Computed values

We ran HSE06 on the (001) surface of MnCO3 [P2/c] (11.6 Å film) (remark: not the ground state) and found that its average distance from each atom to its closest neighbor is 1.448 Å, its geometric slab thickness excluding atomic radii is 10.30 Å and its smallest interatomic separation is 1.257 Å.